Computed values

harmonic transition-state theory on optB88-vdW//rev-vdW-DF2 predicts that CH₃NH₂(a) → CH₂NH₂(a) + H(a) on the Si-terminated (101̄2) face of TaSi₂ (remark: the same calculation in rev-vdW-DF2 missed its lab check on barriers) has a log10(k_1/s⁻¹), forward step, T = 200 °C of -1.6, a log10(k_1/s⁻¹), forward step, T = 300 °C of 0.8, a log10(k_1/s⁻¹), forward step, T = 400 °C of 2.5, a log10 of the site-normalized backward rate constant in s⁻¹ at unit coverages, 300 °C of -1.6 and a log10 of the reactive sticking coefficient at 300 °C of -7.7.

DFT-r2SCAN predicts that a CuInP2S6-type monolayer of CuInP2Se6 (in a form with the mobile ion in the middle plane, moved towards the phosphorus, on the polar form's lattice) (remark: not checked against measurements) has an energy relative to the polar phase of 159.54 meV per 10-atom cell.

PBE0-D3(BJ)//ωB97X-D3(BJ) gives the gas-phase dissociation GeMe2Et → GeMe2 + C2H5 (remark: not checked against measurements; a structure keeps a stray imaginary mode) a BDE at 0 K of 1.93 eV.

rev-vdW-DF2//r²SCAN+rVV10 predicts that the reaction [C5H9O2]* + MoCl5 → Cl* + [C5H9O2]MoCl4 at a full inhibitor layer of pivalic acid (bound by tBuCOOH + OH* → C5H9O2* + H2O; 2.8 per nm²) on amorphous SiO₂ surface bearing 4.1 OH groups per nm² (1.45 nm² supercell) (remark: not checked against measurements; an unconfirmed saddle; one patch of a glass that a learned potential made; the slab has a lower form) has a transition-state level, with the zero of energy at the separated reactants of 0.17 eV and an energy barrier with respect to the adsorbed state of 0.93 eV.

HSE06 on r²SCAN geometries predicts that an H atom (neighbours Zn at 1.78 Å (which has 3 O), In at 1.93 Å (4 O), In at 2.17 Å (5 O); nearest O at 2.75 and 2.77 Å) at an O vacancy holding two H (charge 0; as two H on metals; the missing O was bonded to 2 In and 2 Zn; nearest metals Zn at 1.9 Å, In at 2.1 Å, In at 2.2 Å, Zn at 3.0 Å and Zn at 3.3 Å) in a-InZnO (In:Zn = 1:2) (remark: such values missed their lab check, which had only other elements; a learned potential made the glass) has a C_Q (e²qQ/h) of ²H of 0.043 MHz and an EFG tensor asymmetry of 0.86.

harmonic transition-state theory on r²SCAN+rVV10//rev-vdW-DF2 gives the decomposition of surface-bound CH₃CNC to surface-bound CH₂CNC and hydrogen adatom on Rh(111) (remark: the same calculation in rev-vdW-DF2 missed its lab check on barriers; the slab's lower magnetic state isn't used) a log10(k_1/s⁻¹), forward step, T = 200 °C of 8.0, a log10(k_1/s⁻¹), forward step, T = 300 °C of 8.7, a log10(k_1/s⁻¹), forward step, T = 400 °C of 9.2 and a log10 of the site-normalized backward rate constant in s⁻¹ at unit coverages, 300 °C of 7.3.

r²SCAN+rVV10//rev-vdW-DF2 gives SiCl₂I₂ adsorption on Si-terminated MnP-type RhSi(011), axes ordered b < a < c (remark: the same calculation in rev-vdW-DF2 missed its lab check on binding energies) an adsorption Gibbs free energy ΔG_ads(T, p) at T = 200 °C and p = 10 Pa, harmonic approximation of 0.42 eV, an adsorption Gibbs free energy ΔG_ads(T, p) at T = 300 °C and p = 10 Pa, harmonic approximation of 0.67 eV and an adsorption Gibbs free energy ΔG_ads(T, p) at T = 400 °C and p = 10 Pa, harmonic approximation of 0.93 eV.

PBEsol ΔSCF on r²SCAN+rVV10 geometries gives an O atom (bonded to C, and to Al of the surface) of intact adsorbed HCHO on amorphous Al₂O₃ bearing 7.2 OH groups per square nanometer (surface concentration Γ = 0.90 nm⁻²) (remark: one small patch, and a learned potential made the glass; the surface is metastable, as it has a lower form; at best metastable, as a reacted form is lower; less sure, as electrons probably drifted into a level that the hole pulls down) an O 1s core ionization energy (relative to the vacuum level of the surface with no adsorbate, calibrated using one experimental peak) of 539.21 eV and an O 1s relative binding energy (substrate line set to zero) of 3.17 eV.

r²SCAN+rVV10 predicts that the band of the antisymmetric Si-H stretch of SiH2 bonded to Cl and Si (one mode per cell) at the reacting site after the step SiH2Cl2(g) → SiH2Cl* + Cl* (at an adatom and the nearest rest atom (bare Si and bare Si)) on clean Si(111)-2×2 with adatoms (cell area 1.5 nm²) (remark: the product may have lower forms) has a d_avg of the bonds involved in the stretching mode of 1.483 Å and a Cartesian interatomic force constant along the bond of 16.8 eV/Å².

rev-vdW-DF2 predicts that AlMe3 adsorbed on Mo(110), with half a layer of O in threefold hollows (2×1) (undissociated, 0.89 molecules/nm²) (remark: at best metastable, as a reacted form is lower in r2SCAN+rVV10) has a shortest bond from adsorbate Al to surface O of 1.87 Å.

scalar-relativistic r²SCAN gives the Ar + Hf system (two neutral atoms in free space) (classical trajectories on the repulsive branch of the lowest potential curve found, Ar impinging on stationary Hf, laboratory impact energy) (remark: not checked against measurements) a cross-section for nuclear stopping at an energy of 122 eV of 158 eV Å², a cross-section for nuclear stopping at an energy of 367 eV of 285 eV Å², a cross-section for nuclear stopping at an energy of 1224 eV of 503 eV Å² and a cross-section for nuclear stopping at an energy of 3671 eV of 781 eV Å².

DFT-r2SCAN gives a Zn atom (bonded to 5 O; to 4 O without the defect; 3.68 Å from the defect) at interstitial H (charge -1; as a hydroxyl; nearest metals Zn at 2.4 Å, Ga at 2.5 Å, Ga at 2.7 Å, Zn at 2.9 Å and Zn at 2.9 Å) in InGaZnO₄ with an amorphous structure (remark: such values missed their lab check; a learned potential made the glass; it may ionize in a larger cell; metals trap two of the electrons, and in HSE06 such forms are almost never as stable as charge +1; the sign means little, as η is near 1) a ⁶⁷Zn quadrupole coupling C_Q (eQV_zz/h) of -22.2 MHz and an EFG tensor asymmetry of 0.94.

rev-vdW-DF2//r²SCAN+rVV10 predicts that the reaction Mo(PhEt)2 → C16H19Mo* + H* (by C-H scission; Mo(PhEt)2 = bis(ethylbenzene)molybdenum) at a full inhibitor layer of aniline (bound by aniline → C6H6N* + ½ H2; 2.0 per nm²), less one molecule per cell, on clean tungsten (110) surface (1.48 nm² supercell) (remark: not checked against measurements; a structure isn't fully relaxed) has a transition-state level, with the zero of energy at the separated reactants of -2.65 eV, a ΔE_TS, inhibited minus uninhibited surface, each at its best site of 0.59 eV and a reaction energy with the products still adsorbed, referenced to the separated reactants of -3.06 eV.

scalar-relativistic ωB97M-V gives an isolated pair of neutral Cu and Ir atoms (lowest electronic state found, spin-unrestricted) (remark: unlike r2SCAN's) an excess of α over β electrons at an interatomic distance of 1.6 Å of 0.00.

ωB97X-D3(BJ) predicts that gaseous CH2OH⁻ (singlet, anion of: hydroxymethyl radical) (remark: the ion is at best metastable) has a net Hirshfeld charge on the CH₂ fragment of -0.72 e and a net Hirshfeld charge on the OH fragment of -0.28 e.

RPBE//rev-vdW-DF2 predicts that the reaction between surface-bound ZnF and H that leaves Zn and HF adsorbed on the (0001) plane of ruthenium (remark: the saddle is only one stage's, and another may be higher; DFT didn't follow the whole path) has an E_a relative to separately adsorbed reactants of 1.21 eV.